Relaxed structures from a DFT study of interstitial O near the interface of SiO2 on Si(110)

They can include metastable forms and reference structures, such as a clean host or a free molecule. Learned potentials proposed many of the starting structures, and made any amorphous part.

A periodic cell (H6O74Si152), relaxed in r2SCAN:
232
Lattice="10.8886 0 0 0 11.5491 0 -0.1241 0.8352 31.0585" pbc="T T T"
Si 1.539 4.109 0.539
Si 1.514 0.324 0.61
Si 7.938 2.165 0.622
Si 7.971 6.088 0.634
Si 2.881 6.056 0.687
Si 1.451 7.906 0.667
Si 2.737 9.876 0.7
Si 6.641 0.215 0.831
Si 2.92 2.209 0.764
Si 6.684 4.139 0.843
Si 8.083 9.932 0.807
Si 6.699 8.042 0.853
Si 9.515 2.205 2.427
Si 0.041 4.121 2.432
Si 9.531 6.046 2.444
Si 0.026 0.303 2.489
Si 0.006 7.964 2.545
Si 9.554 9.914 2.622
Si 4.085 6.049 2.701
Si 4.005 9.89 2.69
Si 5.359 0.255 2.761
Si 4.064 2.212 2.787
Si 5.412 4.125 2.777
Si 5.396 8.002 2.773
Si 8.195 2.2 4.443
Si 1.305 0.286 4.503
Si 1.299 4.131 4.47
Si 8.199 6.047 4.451
Si 1.308 7.969 4.526
Si 6.828 0.275 4.575
Si 2.648 2.21 4.615
Si 6.847 4.125 4.592
Si 2.664 6.049 4.555
Si 6.84 7.976 4.596
Si 2.647 9.902 4.577
Si 8.192 9.905 4.556
Si 9.509 2.199 6.41
Si 10.859 4.129 6.42
Si 9.506 6.054 6.422
Si -0.023 0.278 6.451
Si 5.434 0.28 6.478
Si 4.066 2.206 6.492
Si 5.442 4.126 6.483
Si 4.067 6.047 6.456
Si -0.024 7.972 6.466
Si 5.435 7.974 6.488
Si 4.065 9.902 6.469
Si 9.516 9.902 6.49
Si 8.144 2.2 8.342
Si 1.344 4.126 8.35
Si 1.352 0.274 8.375
Si 6.781 0.276 8.404
Si 2.708 2.202 8.406
Si 6.785 4.125 8.405
Si 2.712 6.049 8.38
Si 8.141 6.055 8.353
Si 1.353 7.973 8.383
Si 6.78 7.977 8.417
Si 2.715 9.899 8.404
Si 8.142 9.901 8.401
Si 4.059 2.196 10.331
Si 9.51 2.195 10.263
Si -0.022 4.128 10.273
Si 5.418 4.123 10.321
Si 4.071 6.056 10.304
Si 9.508 6.056 10.273
Si -0.008 7.977 10.312
Si 5.43 7.98 10.347
Si 4.064 9.898 10.344
Si 9.514 9.896 10.315
Si -0.015 11.82 10.301
Si 5.423 11.823 10.329
Si 2.683 2.196 12.241
Si 8.144 2.192 12.183
Si 1.351 4.142 12.192
Si 6.787 4.12 12.228
Si 8.14 6.048 12.193
Si 2.711 6.061 12.217
Si 8.16 9.895 12.243
Si 1.335 11.81 12.24
Si 6.787 11.807 12.247
Si 1.343 7.981 12.254
Si 6.787 7.983 12.28
Si 2.714 9.904 12.284
Si 9.566 2.212 14.048
Si 4.075 2.18 14.137
Si 0.003 4.135 14.109
Si 5.416 4.11 14.147
Si 9.488 6.045 14.108
Si 4.087 6.062 14.126
Si -0.044 7.958 14.169
Si 5.413 7.991 14.215
Si 9.486 9.884 14.191
Si -0.024 11.81 14.168
Si 5.432 11.828 14.182
Si 4.037 9.903 14.256
Si 8.286 2.262 15.973
Si 1.466 4.083 15.963
Si 6.797 4.1 16.045
Si 2.717 6.041 16.018
Si 8.061 6.073 15.978
Si 6.885 11.947 16.034
Si 2.787 2.141 16.089
Si 1.265 7.921 16.126
Si 8.055 9.914 16.079
Si 1.314 11.843 16.117
Si 6.668 7.986 16.214
Si 2.593 9.856 16.164
Si 9.489 5.944 17.794
Si 9.643 2.344 17.916
Si 0.166 4.2 17.855
Si 4.127 2.164 18.047
Si 5.471 4.053 18.001
Si 4.017 5.851 17.955
Si 10.679 7.957 17.995
Si 9.42 9.96 17.96
Si -0.066 11.829 18.044
Si 5.738 0.485 18.067
O 5.055 10.575 18.126
Si 5.236 7.763 18.169
Si 3.757 9.618 18.216
O 8.6 2.782 19.118
O 8.571 5.53 19.109
H 3.252 2.18 19.257
O 0.945 4.337 19.319
O 3.084 5.86 19.312
O 6.369 4.121 19.394
O 8.579 10.093 19.381
O 0.798 11.622 19.437
O 6.717 12.002 19.374
O 2.917 10.081 19.547
O 6.084 7.668 19.593
Si 7.956 4.15 19.703
Si 1.877 5.313 20.223
Si 0.201 7.883 20.295
Si 7.524 10.922 20.28
Si 1.625 10.608 20.397
O 1.051 6.582 20.79
O 0.811 9.286 20.846
H 9.731 7.777 20.856
O 6.612 9.799 21.018
Si 6.114 8.255 21.093
O 8.304 4.146 21.255
O 8.227 11.836 21.414
O 2.457 4.493 21.475
O 4.641 8.274 21.785
O 1.927 11.419 21.75
O 7.008 7.288 22.064
O 4.931 3.946 22.335
O 3.07 2.072 22.351
Si 3.336 3.659 22.515
Si 8.719 4.614 22.723
O 6.642 2.016 22.759
O 9.181 6.175 22.801
Si 7.729 0.829 22.854
Si 2.055 0.959 22.939
O 9.945 3.721 23.252
Si 8.108 7.305 23.27
O 0.682 1.683 23.405
Si 6.08 3.406 23.358
Si 4.456 8.355 23.393
O 8.429 8.898 23.461
O 7.343 4.4 23.573
O 6.989 11.178 23.61
O 9.007 1.29 23.7
O 3.21 9.289 23.774
Si 10.216 2.308 23.999
O 2.929 4.025 24.049
O 4.128 6.872 23.983
O 5.83 8.924 24.053
Si 7.232 9.723 24.225
O 2.658 11.779 24.258
H 0.366 9.189 24.618
O 0.779 10.055 24.627
O 5.344 3.254 24.805
O 7.831 6.869 24.831
Si 2.376 10.263 24.765
Si 3.902 3.787 25.333
Si 3.616 6.698 25.516
O 10.199 2.582 25.602
O 2.011 6.962 25.613
O 7.606 9.927 25.784
O 10.297 7.172 25.906
O 9.076 4.9 26.124
O 4.011 5.23 26.072
Si 8.814 6.495 26.068
H 6.691 0.714 26.315
O 3.274 2.68 26.31
O 2.864 10.025 26.297
O 4.369 7.843 26.362
Si 0.819 7.038 26.702
Si 9.483 3.464 26.755
Si 6.777 10.89 26.809
O 5.311 10.274 26.976
Si 4.072 9.272 27.066
O 8.144 2.807 27.399
O 8.14 7.053 27.424
O 1.373 1.31 27.577
Si 2.653 2.277 27.733
O 0.9 5.753 27.651
O 1.031 8.302 27.673
O 10.47 3.611 28.032
O 7.482 10.86 28.264
O 9.868 12.022 28.352
O 2.184 3.627 28.505
O 9.701 9.418 28.5
O 3.741 1.477 28.631
Si 0.811 4.476 28.612
O 3.853 8.888 28.627
O 7.38 4.956 28.699
Si 0.546 12.121 28.75
O 5.934 2.836 28.842
Si 7.457 3.357 28.763
Si 7.42 6.556 28.776
Si 0.377 9.176 28.847
O 5.911 7.144 28.858
O 1.125 10.614 28.917
Si 8.945 10.797 28.895
Si 4.763 7.993 29.63
Si 4.813 2.055 29.692
O 8.305 2.915 30.085
O 8.3 6.986 30.082
O 0.678 1.332 30.177
O 0.583 4.899 30.156
O 0.5 8.499 30.307
O 3.773 6.992 30.435
O 5.538 0.891 30.548
O 8.881 10.876 30.504
O 5.52 8.998 30.643
H 3.555 10.711 30.617
O 4.021 3.039 30.704
H 5.601 5.035 30.77

A periodic cell (H6O74Si152), relaxed in r2SCAN:
232
Lattice="10.8886 0 0 0 11.5491 0 -0.1241 0.8352 31.0585" pbc="T T T"
Si 1.536 4.103 0.536
Si 1.509 0.318 0.61
Si 7.933 2.16 0.63
Si 7.967 6.084 0.645
Si 2.878 6.051 0.682
Si 1.447 7.901 0.671
Si 2.734 9.871 0.702
Si 6.637 0.209 0.833
Si 2.914 2.202 0.767
Si 6.68 4.135 0.85
Si 8.08 9.928 0.805
Si 6.696 8.039 0.857
Si 9.514 2.206 2.428
Si 0.04 4.122 2.431
Si 9.53 6.046 2.449
Si 0.024 0.304 2.49
Si 0.005 7.964 2.548
Si 9.554 9.914 2.615
Si 4.083 6.048 2.698
Si 4.001 9.889 2.691
Si 5.353 0.254 2.759
Si 4.061 2.212 2.788
Si 5.409 4.124 2.782
Si 5.393 8.001 2.774
Si 8.195 2.204 4.442
Si 1.305 0.29 4.502
Si 1.299 4.136 4.469
Si 8.198 6.05 4.455
Si 1.309 7.971 4.527
Si 8.192 9.909 4.548
Si 6.828 0.279 4.566
Si 2.646 2.215 4.617
Si 6.846 4.128 4.595
Si 2.665 6.052 4.554
Si 6.84 7.98 4.595
Si 2.646 9.905 4.578
Si -0.021 0.286 6.449
Si 9.512 2.207 6.407
Si 10.861 4.138 6.419
Si 9.507 6.061 6.424
Si 5.433 0.287 6.464
Si 4.067 2.215 6.493
Si 5.443 4.134 6.487
Si 4.07 6.054 6.454
Si -0.022 7.978 6.466
Si 5.436 7.981 6.486
Si 4.065 9.909 6.468
Si 9.52 9.908 6.478
Si 8.148 2.212 8.336
Si 1.348 4.139 8.347
Si 1.355 0.287 8.374
Si 6.785 0.287 8.38
Si 2.711 2.216 8.41
Si 6.79 4.136 8.406
Si 2.718 6.059 8.38
Si 8.143 6.065 8.356
Si 1.357 7.982 8.383
Si 6.783 7.988 8.413
Si 2.716 9.91 8.405
Si 8.145 9.911 8.383
Si -0.012 0.288 10.298
Si 5.425 0.29 10.294
Si 4.065 2.217 10.336
Si 9.516 2.216 10.255
Si -0.017 4.146 10.27
Si 5.431 4.138 10.328
Si 4.081 6.067 10.303
Si 9.509 6.07 10.277
Si -0.005 7.986 10.311
Si 5.434 7.994 10.343
Si 4.068 9.912 10.342
Si 9.521 9.908 10.289
Si 8.153 2.219 12.175
Si 6.787 4.143 12.248
Si 1.354 4.164 12.191
Si 2.725 6.074 12.216
Si 8.148 6.071 12.206
Si 1.357 7.986 12.248
Si 8.166 9.91 12.206
Si 1.348 11.835 12.232
Si 6.804 11.831 12.186
Si 2.69 2.221 12.251
Si 6.788 8.001 12.276
Si 2.711 9.918 12.281
Si 9.577 2.236 14.04
Si 0.004 4.168 14.11
Si 4.074 6.091 14.147
Si 9.491 6.077 14.131
Si 9.547 9.895 14.107
Si 5.431 11.849 14.087
Si 4.066 2.201 14.162
Si 5.405 4.132 14.168
Si -0.002 7.976 14.179
Si 5.412 8.014 14.212
Si 4.043 9.928 14.245
Si 0 11.836 14.16
Si 6.943 11.889 15.861
Si 8.285 2.263 15.957
Si 1.448 4.127 15.975
Si 2.696 6.095 16.047
Si 8.042 6.067 15.996
Si 8.128 9.893 15.955
Si 2.757 2.18 16.12
Si 6.769 4.09 16.079
Si 1.309 11.86 16.134
Si 1.267 7.999 16.181
Si 6.695 8.02 16.193
Si 2.663 9.914 16.211
O 6.104 11.922 17.252
Si 9.466 5.973 17.815
Si 9.628 2.365 17.919
Si 0.151 4.242 17.875
Si 9.321 10.034 17.939
Si 4.022 6.004 17.978
Si 10.61 8.019 18.033
Si 5.427 4.109 18.05
Si 10.799 11.846 18.061
Si 3.923 2.3 18.191
Si 5.282 7.954 18.182
Si 3.839 9.896 18.303
Si 5.098 11.843 18.507
O 8.521 2.769 19.081
O 8.559 5.526 19.131
H 2.894 2.582 19.23
O 8.251 10.273 19.18
O 0.947 4.424 19.324
O 3.084 5.975 19.332
O 6.338 4.157 19.435
O 0.798 11.626 19.437
O 6.103 7.654 19.604
O 2.825 9.953 19.616
Si 7.932 4.147 19.711
O 6.041 11.7 19.832
Si 1.885 5.391 20.235
Si 0.136 7.909 20.328
Si 1.568 10.593 20.428
Si 7.32 10.852 20.359
O 1.04 6.642 20.821
H 9.663 7.749 20.876
O 0.667 9.337 20.905
Si 6.136 8.111 21.149
O 6.795 9.582 21.206
O 8.327 4.097 21.254
O 8.126 11.85 21.346
O 2.48 4.551 21.472
O 4.642 8.198 21.789
O 1.917 11.42 21.759
O 6.962 7.098 22.127
O 3.037 2.098 22.327
O 4.932 3.939 22.346
Si 3.33 3.68 22.51
Si 8.735 4.562 22.727
Si 7.706 0.804 22.83
O 6.605 1.978 22.796
O 9.201 6.119 22.829
Si 2.068 0.959 22.944
O 9.964 3.677 23.258
Si 8.094 7.211 23.302
Si 6.071 3.385 23.374
Si 4.446 8.314 23.394
O 0.696 1.648 23.452
O 8.413 8.804 23.458
O 9.017 1.249 23.632
O 7.36 4.346 23.578
O 7.013 11.126 23.588
O 3.206 9.264 23.756
Si 10.209 2.26 24.002
O 2.924 4.026 24.05
O 4.111 6.84 23.997
O 5.82 8.886 24.05
Si 7.233 9.667 24.203
O 2.714 11.771 24.239
H 0.379 9.219 24.556
O 0.796 10.081 24.608
Si 2.397 10.261 24.747
O 5.336 3.256 24.821
O 7.813 6.798 24.862
Si 3.888 3.778 25.339
Si 3.602 6.679 25.532
O 10.15 2.519 25.606
O 2 6.948 25.623
O 7.612 9.881 25.762
O 10.287 7.15 25.913
O 9.091 4.865 26.146
O 3.99 5.213 26.094
Si 8.816 6.457 26.091
O 3.258 2.662 26.304
O 2.869 10.012 26.282
H 6.72 12.231 26.27
O 4.363 7.825 26.369
Si 0.807 7.02 26.71
Si 9.476 3.422 26.766
Si 6.79 10.861 26.776
O 5.317 10.262 26.945
Si 4.077 9.264 27.057
O 8.131 2.785 27.417
O 8.149 7.031 27.441
O 1.372 1.29 27.577
Si 2.65 2.261 27.732
O 0.882 5.729 27.653
O 1.027 8.28 27.685
O 10.478 3.565 28.033
O 7.484 10.84 28.237
O 9.867 12.007 28.347
O 2.183 3.61 28.506
O 9.697 9.403 28.5
O 3.739 1.463 28.63
Si 0.805 4.45 28.613
O 3.864 8.897 28.623
O 7.375 4.946 28.714
O 5.924 2.833 28.849
Si 7.447 3.347 28.775
Si 7.419 6.544 28.79
Si 0.543 12.105 28.75
O 5.912 7.14 28.864
Si 0.372 9.161 28.852
O 1.121 10.598 28.919
Si 8.939 10.783 28.885
Si 4.764 7.994 29.629
Si 4.806 2.044 29.695
O 8.299 2.905 30.095
O 8.299 6.977 30.094
O 0.674 1.319 30.176
O 0.575 4.878 30.156
O 0.49 8.492 30.316
O 3.766 6.996 30.428
O 5.537 0.882 30.548
O 8.863 10.87 30.492
O 5.519 8.996 30.646
H 3.55 10.707 30.618
O 4.014 3.026 30.707
H 5.595 5.032 30.778

A periodic cell (H6O74Si152, charge +1, net moment 1 μB), relaxed in r2SCAN:
232
Lattice="10.8886 0 0 0 11.5491 0 -0.1241 0.8352 31.0585" pbc="T T T"
Si 1.527 4.095 0.524
Si 1.505 0.316 0.598
Si 7.932 2.154 0.617
Si 7.964 6.08 0.636
Si 2.874 6.043 0.671
Si 1.442 7.897 0.66
Si 2.731 9.866 0.692
Si 6.629 0.208 0.827
Si 2.916 2.197 0.755
Si 6.675 4.132 0.84
Si 8.076 9.925 0.797
Si 6.688 8.037 0.851
Si 9.505 2.203 2.425
Si 0.035 4.115 2.425
Si 9.522 6.044 2.445
Si 0.02 0.297 2.483
Si 0.001 7.958 2.543
Si 9.544 9.913 2.615
Si 4.073 6.046 2.692
Si 3.992 9.888 2.684
Si 5.35 0.247 2.759
Si 4.053 2.21 2.782
Si 5.406 4.117 2.774
Si 5.387 7.994 2.772
Si 8.188 2.196 4.439
Si 8.193 6.044 4.449
Si 1.293 0.289 4.497
Si 1.287 4.134 4.465
Si 1.297 7.972 4.525
Si 6.817 0.278 4.573
Si 2.641 2.207 4.611
Si 6.836 4.129 4.592
Si 2.659 6.045 4.55
Si 6.829 7.979 4.597
Si 2.641 9.898 4.575
Si 8.186 9.902 4.552
Si 10.857 0.278 6.448
Si 9.496 2.208 6.412
Si 10.852 4.129 6.418
Si 9.494 6.062 6.423
Si 5.428 0.281 6.478
Si 4.055 2.214 6.489
Si 5.435 4.127 6.483
Si 4.055 6.055 6.457
Si 5.428 7.975 6.49
Si 10.857 7.973 6.466
Si 4.053 9.91 6.468
Si 9.503 9.909 6.492
Si 1.337 0.289 8.376
Si 6.769 0.288 8.406
Si 2.7 2.208 8.404
Si 8.138 2.204 8.35
Si 1.331 4.139 8.352
Si 6.773 4.138 8.408
Si 2.704 6.054 8.381
Si 8.134 6.058 8.355
Si 1.339 7.987 8.388
Si 6.766 7.988 8.423
Si 2.706 9.905 8.403
Si 8.134 9.904 8.409
Si -0.024 0.281 10.305
Si 5.414 0.284 10.332
Si 4.046 2.216 10.33
Si 9.499 2.213 10.277
Si -0.03 4.138 10.279
Si 5.414 4.134 10.327
Si 4.05 6.069 10.314
Si 9.496 6.073 10.278
Si -0.019 7.987 10.318
Si 4.048 9.917 10.345
Si 9.5 9.914 10.329
Si 5.415 7.988 10.353
Si 2.674 2.21 12.24
Si 8.14 2.206 12.204
Si 6.784 4.144 12.236
Si 1.321 4.152 12.214
Si 2.69 6.07 12.229
Si 8.135 6.075 12.2
Si 1.318 11.834 12.247
Si 6.777 11.833 12.249
Si 1.323 8.002 12.264
Si 6.775 8.009 12.282
Si 2.694 9.915 12.279
Si 8.152 9.914 12.263
Si 4.063 2.206 14.132
Si 9.508 2.21 14.113
Si 5.409 4.129 14.145
Si -0.053 4.152 14.127
Si 4.085 6.088 14.124
Si 9.485 6.094 14.117
Si -0.035 8.004 14.198
Si 5.414 8.015 14.219
Si 4.032 9.926 14.233
Si 9.471 9.919 14.223
Si -0.03 11.828 14.183
Si 5.415 11.838 14.171
Si 2.73 2.211 16.045
Si 8.2 2.22 16.048
Si 1.419 4.146 15.957
Si 6.784 4.123 16.045
Si 2.711 6.082 16.004
Si 8.061 6.083 15.979
Si 1.309 7.98 16.144
Si 8.065 9.941 16.139
Si 1.322 11.868 16.12
Si 6.746 11.898 16.104
Si 6.694 8.015 16.209
Si 2.676 9.911 16.191
Si 9.48 5.955 17.801
Si 0.146 4.217 17.878
Si 4.006 6.023 17.944
Si 9.621 2.341 17.953
Si 5.455 4.207 17.979
Si 10.73 7.93 18.003
Si 9.493 9.93 18.011
Si 3.846 2.541 18.089
Si 5.539 11.601 18.123
Si -0.038 11.84 18.063
Si 5.283 7.913 18.177
Si 3.972 9.886 18.197
O 4.609 1.244 18.717
O 8.566 2.78 19.143
H 2.777 2.883 19.055
O 8.57 5.538 19.119
O 6.718 11.411 19.211
O 0.898 4.43 19.341
O 3.066 5.93 19.286
O 6.35 4.165 19.371
O 0.906 11.662 19.401
O 8.805 9.942 19.519
O 6.101 7.63 19.598
O 3.079 10.186 19.557
Si 7.932 4.166 19.712
Si 1.895 5.359 20.232
Si 0.267 7.918 20.318
Si 7.621 10.691 20.324
Si 1.747 10.659 20.368
O 1.104 6.625 20.848
O 0.942 9.319 20.769
H 9.816 7.844 20.921
Si 6.137 8.111 21.14
O 6.78 9.595 21.153
O 8.262 4.155 21.265
O 8.152 11.829 21.334
O 2.515 4.507 21.442
O 1.981 11.443 21.745
O 4.648 8.204 21.781
O 6.976 7.112 22.118
O 4.97 3.955 22.348
O 3.1 2.094 22.359
Si 3.37 3.679 22.51
Si 8.735 4.572 22.734
Si 7.722 0.795 22.811
O 6.636 1.983 22.766
O 9.208 6.127 22.838
Si 2.103 0.966 22.946
O 9.972 3.669 23.211
Si 8.102 7.224 23.299
O 0.72 1.658 23.427
Si 6.097 3.377 23.376
Si 4.448 8.317 23.389
O 8.415 8.82 23.449
O 9.038 1.236 23.61
O 7.384 4.334 23.617
O 7.016 11.13 23.575
O 3.206 9.263 23.75
Si 10.225 2.259 23.971
O 2.947 4.047 24.041
O 4.118 6.843 23.992
O 5.821 8.892 24.041
Si 7.231 9.676 24.201
O 2.712 11.766 24.251
H 0.367 9.216 24.584
O 0.792 10.076 24.6
Si 2.392 10.253 24.744
O 5.343 3.227 24.814
O 7.818 6.817 24.86
Si 3.904 3.777 25.33
Si 3.619 6.673 25.528
O 10.154 2.53 25.575
O 2.015 6.936 25.63
O 7.605 9.891 25.76
O 10.296 7.152 25.91
O 9.094 4.872 26.137
O 4.021 5.209 26.089
Si 8.823 6.464 26.083
O 3.256 2.668 26.295
O 2.862 9.997 26.28
H 6.706 12.238 26.274
O 4.377 7.821 26.367
Si 9.48 3.423 26.742
Si 0.816 7.018 26.707
Si 6.78 10.867 26.776
O 5.31 10.264 26.954
Si 4.075 9.257 27.051
O 8.137 2.787 27.403
O 8.156 7.031 27.44
O 1.375 1.286 27.572
Si 2.651 2.261 27.721
O 0.881 5.735 27.663
O 1.028 8.281 27.681
O 10.482 3.558 28.013
O 7.479 10.844 28.237
O 9.865 12.007 28.343
O 2.184 3.606 28.506
O 9.693 9.403 28.502
O 3.742 1.465 28.621
Si 0.803 4.443 28.602
O 3.858 8.886 28.619
O 7.384 4.943 28.722
Si 0.542 12.104 28.741
Si 7.458 3.344 28.763
Si 7.424 6.542 28.783
Si 0.369 9.16 28.845
O 5.936 2.826 28.852
O 5.916 7.133 28.866
O 1.117 10.597 28.926
Si 8.936 10.784 28.878
Si 4.761 7.986 29.62
Si 4.809 2.041 29.684
O 8.307 2.9 30.089
O 8.299 6.98 30.093
O 0.67 1.318 30.171
O 0.564 4.859 30.152
O 0.486 8.486 30.311
O 3.766 6.987 30.427
O 5.527 0.876 30.549
O 8.86 10.874 30.49
O 5.509 8.988 30.647
H 3.553 10.707 30.613
O 4.018 3.024 30.704
H 5.587 5.025 30.772

A periodic cell (H6O74Si152), relaxed in r2SCAN:
232
Lattice="10.8886 0 0 0 11.5491 0 -0.1241 0.8352 31.0585" pbc="T T T"
Si 1.526 4.097 0.533
Si 1.503 0.318 0.609
Si 7.928 2.159 0.624
Si 7.96 6.083 0.643
Si 2.869 6.047 0.678
Si 1.44 7.899 0.669
Si 2.726 9.87 0.701
Si 6.63 0.209 0.831
Si 2.91 2.2 0.763
Si 6.673 4.133 0.845
Si 8.071 9.927 0.804
Si 6.687 8.037 0.857
Si 9.503 2.203 2.43
Si 0.03 4.119 2.431
Si 9.521 6.044 2.449
Si 0.014 0.302 2.488
Si -0.005 7.963 2.546
Si 9.542 9.912 2.619
Si 4.071 6.044 2.696
Si 3.992 9.888 2.69
Si 5.347 0.252 2.761
Si 4.052 2.209 2.785
Si 5.4 4.122 2.779
Si 5.381 7.998 2.773
Si 8.184 2.2 4.447
Si 1.291 0.287 4.503
Si 1.286 4.131 4.471
Si 8.187 6.047 4.454
Si 1.296 7.97 4.527
Si 6.816 0.276 4.575
Si 2.635 2.21 4.613
Si 6.835 4.126 4.593
Si 2.652 6.049 4.553
Si 6.827 7.976 4.596
Si 2.634 9.903 4.577
Si 8.18 9.905 4.555
Si 9.495 2.203 6.416
Si 10.846 4.133 6.421
Si 9.493 6.058 6.424
Si 5.422 0.283 6.477
Si 10.851 0.282 6.451
Si 4.054 2.21 6.489
Si 5.429 4.13 6.483
Si 4.055 6.05 6.455
Si 5.422 7.977 6.488
Si 10.851 7.976 6.467
Si 4.053 9.906 6.467
Si 9.502 9.904 6.492
Si 1.339 0.282 8.373
Si 6.768 0.284 8.405
Si 2.696 2.21 8.402
Si 8.13 2.208 8.351
Si 1.332 4.133 8.351
Si 6.771 4.133 8.405
Si 2.7 6.056 8.38
Si 8.127 6.061 8.354
Si 1.341 7.981 8.384
Si 6.764 7.983 8.419
Si 2.702 9.907 8.4
Si 8.127 9.907 8.406
Si -0.028 0.282 10.299
Si 5.409 0.286 10.328
Si 4.046 2.211 10.326
Si 9.499 2.207 10.272
Si -0.035 4.139 10.275
Si 5.409 4.136 10.324
Si 4.05 6.063 10.309
Si 9.496 6.067 10.272
Si -0.023 7.987 10.312
Si 5.41 7.99 10.348
Si 4.048 9.911 10.339
Si 9.501 9.908 10.321
Si 2.669 2.212 12.232
Si 8.137 2.206 12.198
Si 1.319 4.147 12.208
Si 6.785 4.139 12.228
Si 2.685 6.071 12.223
Si 8.133 6.075 12.194
Si 1.318 11.829 12.239
Si 6.778 11.827 12.241
Si 1.323 7.998 12.255
Si 6.776 8.003 12.273
Si 2.69 9.917 12.271
Si 8.15 9.914 12.254
Si 4.063 2.202 14.12
Si 9.508 2.206 14.107
Si 5.407 4.129 14.136
Si -0.057 4.152 14.121
Si 4.085 6.084 14.116
Si 9.485 6.09 14.11
Si -0.038 8.004 14.19
Si 5.411 8.015 14.21
Si 4.032 9.922 14.222
Si 9.47 9.915 14.213
Si -0.033 11.827 14.174
Si 5.413 11.839 14.161
Si 1.419 4.143 15.95
Si 2.728 2.21 16.033
Si 8.199 2.22 16.042
Si 6.784 4.121 16.034
Si 2.709 6.082 15.996
Si 8.06 6.084 15.974
Si 1.309 7.979 16.134
Si 8.062 9.941 16.13
Si 1.321 11.866 16.112
Si 6.744 11.896 16.096
Si 6.692 8.012 16.2
Si 2.676 9.911 16.182
Si 9.479 5.953 17.793
Si 9.621 2.341 17.944
Si 0.145 4.217 17.868
Si 4.007 6.019 17.934
Si 5.455 4.204 17.965
Si 10.727 7.932 17.994
Si 9.49 9.931 17.999
Si 3.845 2.541 18.074
Si 5.535 11.601 18.113
Si -0.039 11.84 18.052
Si 5.282 7.912 18.167
Si 3.971 9.884 18.188
O 4.603 1.243 18.71
H 2.781 2.888 19.046
O 8.574 2.78 19.146
O 8.573 5.538 19.119
O 6.706 11.416 19.215
O 0.896 4.429 19.337
O 3.073 5.924 19.284
O 6.35 4.162 19.361
O 0.9 11.662 19.397
O 8.802 9.945 19.512
O 6.098 7.628 19.594
O 3.079 10.187 19.553
Si 7.931 4.165 19.702
Si 1.894 5.359 20.222
Si 0.267 7.918 20.304
Si 7.618 10.691 20.315
Si 1.743 10.659 20.358
O 1.107 6.627 20.84
O 0.94 9.319 20.765
H 9.82 7.842 20.918
Si 6.137 8.111 21.132
O 6.782 9.594 21.151
O 8.246 4.157 21.262
O 8.149 11.826 21.332
O 2.508 4.509 21.44
O 1.975 11.443 21.739
O 4.649 8.205 21.781
O 6.973 7.113 22.117
O 4.964 3.953 22.345
O 3.092 2.094 22.358
Si 3.364 3.68 22.505
Si 8.726 4.57 22.727
Si 7.718 0.792 22.807
O 6.631 1.98 22.766
O 9.204 6.124 22.836
Si 2.095 0.965 22.94
O 9.963 3.665 23.204
Si 8.1 7.224 23.296
O 0.713 1.657 23.427
Si 6.092 3.376 23.372
Si 4.449 8.317 23.388
O 8.415 8.819 23.446
O 9.033 1.232 23.609
O 7.378 4.332 23.616
O 7.011 11.128 23.573
O 3.209 9.265 23.75
Si 10.217 2.259 23.97
O 2.943 4.048 24.037
O 4.115 6.843 23.99
O 5.823 8.889 24.043
Si 7.232 9.674 24.198
O 2.706 11.766 24.246
H 0.374 9.205 24.596
O 0.794 10.067 24.601
Si 2.394 10.253 24.744
O 5.337 3.226 24.81
O 7.818 6.818 24.859
Si 3.898 3.775 25.327
Si 3.614 6.674 25.527
O 10.145 2.533 25.573
O 2.01 6.935 25.63
O 7.611 9.891 25.756
O 10.293 7.158 25.91
O 9.095 4.876 26.136
O 4.017 5.208 26.084
Si 8.819 6.468 26.086
O 3.25 2.667 26.291
O 2.868 10.001 26.278
H 6.71 12.235 26.271
O 4.372 7.821 26.364
Si 9.476 3.426 26.745
Si 0.812 7.021 26.711
Si 6.786 10.864 26.775
O 5.316 10.258 26.947
Si 4.077 9.257 27.053
O 8.133 2.791 27.405
O 8.151 7.035 27.44
O 1.371 1.292 27.573
Si 2.648 2.264 27.722
O 0.873 5.737 27.663
O 1.029 8.286 27.68
O 10.482 3.56 28.011
O 7.483 10.843 28.234
O 9.864 12.01 28.348
O 2.183 3.614 28.497
O 9.697 9.406 28.497
O 3.742 1.469 28.617
Si 0.8 4.446 28.608
O 3.86 8.889 28.618
O 7.379 4.946 28.709
Si 0.542 12.108 28.747
O 5.929 2.832 28.847
Si 7.452 3.347 28.768
Si 7.419 6.545 28.787
Si 0.371 9.164 28.848
O 5.91 7.136 28.863
O 1.12 10.601 28.918
Si 8.937 10.785 28.885
Si 4.76 7.989 29.627
Si 4.805 2.046 29.688
O 8.301 2.905 30.09
O 8.296 6.978 30.094
O 0.672 1.323 30.173
O 0.564 4.862 30.153
O 0.487 8.492 30.311
O 3.761 6.992 30.427
O 5.528 0.883 30.546
O 8.858 10.868 30.492
O 5.512 8.993 30.644
H 3.543 10.705 30.617
O 4.007 3.027 30.7
H 5.589 5.032 30.773
